wet-etch step in which HF, together with HCl, breaks the Si-O bond of Si(OH)2F-OH in water, 3 further explicit waters, etchant at 1 mol/L, its parts already together, associative path | DLPNO-CCSD(T)/CBS//B3LYP-D4 plus ωB97M-V/SMD solvation (remark: this method missed its lab check; the change with temperature is unreliable) | log10 of the Eyring rate constant per bond (s⁻¹) at 80 °C and 1 M preassociated etchant 4.2
Cu(110) with one Cu atom 3.7 Å below the surface replaced by Rh | RPBE on rescaled rev-vdW-DF2 geometries (remark: the same calculation in rev-vdW-DF2 missed its lab check on pure metals) | Rh_Cu defect formation energy with chemical potentials from solid Rh and solid Cu -0.09 eV
intermediate II of the aqueous-phase, NH3-assisted hydrolysis of Ge–Si in Ge(OH)3–SiH3 (SiGe cluster), 3 further explicit waters, etchant at 1 mol/L, associative path; at this point: with the bond broken and a new group on the center | ωB97M-V/SMD//B3LYP-D4 | IAO charge on the central Ge atom 1.78 e | charge of the departing Si atom in the intrinsic atomic orbital basis -0.25 e
Ta2C (P-3m1), Be on C's site | RPBE on r²SCAN geometries (remark: not checked against measurements) | solution energy of Be relative to bulk Be and diamond 3.30 eV
Ge(111), with one F on each top Ge atom, etch step (*Ge)GeF3 + H2O(g) → *GeH + GeF3(OH)(g) (H2O breaking the last Ge-Ge back bond; once the site has reacted with 2 F2), 1.25 nm² cell | RPBE//r²SCAN+rVV10 (remark: not checked against measurements; an adsorbed atom starts beneath the surface) | adsorption energy E_ads before reaction (negative = exothermic) -0.03 eV
Bi3SbTe6 (R-3m), interstitial As, an ordered alloy | r²SCAN+rVV10 with HSE06 band edges (remark: a lower state may be missing; spin-orbit coupling matters here, and is left out; this method missed its lab check) | (3+/+) transition level above the valence band 0.40 eV | (3+/+) transition level below the conduction band 0.30 eV | (+/-) transition level above the valence band 0.44 eV | (+/-) transition level below the conduction band 0.26 eV
ordinary-density a-SiO2 constructed with a bond-switching algorithm, reaction Si-O + H2 → Si-H + H-O of one molecule with one Si-O bond, at one 1.64 Å bond picked for a low transition state, with the attacked Si bonded to 4 O, and the leaving O to 2 Si at an angle of 129° to the bond | rev-vdW-DF2 on r²SCAN+rVV10 geometries (remark: the same calculation in r2SCAN+rVV10 missed its lab check on reaction energies; the glass is a bond-switching model) | energy of reaction from the separated gas molecule and glass, negative when energetically favored 1.15 eV
V2N (P-31m, no. 162), one B atom captured by the V monovacancy, B next to 1 N | r²SCAN+rVV10 on rescaled r²SCAN geometries (remark: not checked against measurements; the lowest interstitial has a host atom off its site, which may take a high barrier to reach; in the undisturbed crystal it would dissolve less, bind to vacancies more strongly and perhaps move faster) | interstitial B–vacancy binding energy without zero-point correction (positive = attractive) 0.34 eV | Eb(B–vacancy) for interstitial B (positive = bound, incl. r²SCAN ZPE) 0.37 eV